{"compound": "MgLa2O4", "space_group": "Cmce", "system": "(110) surface, 5.0 Å film", "method": "PBEsol", "electron affinity [eV]": 1.43}
{"compound": "CoCl3", "space_group": "C2/m", "system": "sheet, 1 layer", "method": "rVV10", "electron affinity [eV]": 5.58}
{"compound": "Zn2MgSSe2(010) surface", "space_group": "Imm2", "system": "10.0 Å slab", "method": "N12", "electron affinity [eV]": 3.48}
{"compound": "Si(001) surface", "space_group": "C2/m", "system": "H-terminated 12.5 Å slab", "method": "HISS", "electron affinity [eV]": 3.47}
{"compound": "NiSb2O6", "space_group": "P42/mnm", "system": "(100) surface, 4.7 Å film", "method": "HSE06", "electron affinity [eV]": 5.89}
{"compound": "VCoO4(110) surface", "space_group": "Cmcm", "system": "13.5 Å slab", "method": "HISS", "remark": "doubtful", "electron affinity [eV]": 3.65}
{"compound": "Mg2SrH6(10-11) surface", "space_group": "P-31m", "system": "10.0 Å slab", "method": "TASK", "electron affinity [eV]": 0.55}
{"compound": "Ra2PbTeO6", "space_group": "Fm-3m", "system": "(110) surface, 6.2 Å film", "method": "PBEsol", "electron affinity [eV]": 2.85}